Calculations on the F(O)–Ca(Al) center in alpha-Al2O3 (charge +2, spin 1, about C1 symmetry, nucleus: Ca with 1 F at 2.10 Å and 5 O at 2.14 to 2.28 Å, part of the defect, 4.06 Å from the atom with the most spin) with r2SCAN on HSE06 geometries (remark: the isotropic part lacks core polarization) yield an isotropic ⁴³Ca hyperfine coupling a of -11.0 MHz and an axial ⁴³Ca hyperfine coupling b (A∥ = a + 2b) of 1.75 MHz.
With PBEsol on HSE06 geometries, we obtain for the Ge(Al)–Ca(Al) center in w-AlN (charge +1, spin 1/2, about C1 symmetry, nucleus: Ca with 5 N at 2.17 to 2.90 Å, part of the defect, 2.21 Å from the atom with the most spin) (remark: the isotropic part lacks core polarization) an isotropic ⁴³Ca hyperfine coupling a of 4.47 MHz and an axial ⁴³Ca hyperfine coupling b (A∥ = a + 2b) of -8.63 MHz.
Calculations on the Mn(Ga)–Ca(Ga) center in alpha-GaN (charge 0, spin 3/2, about Cs symmetry, nucleus: Ca with 4 N at 2.21 to 2.29 Å, part of the defect, 3.17 Å from the atom with the most spin) with DD-PBE0 on HSE06 geometries (remark: the isotropic part lacks core polarization) yield an isotropic ⁴³Ca hyperfine coupling a of -0.71 MHz and an axial ⁴³Ca hyperfine coupling b (A∥ = a + 2b) of 0.08 MHz.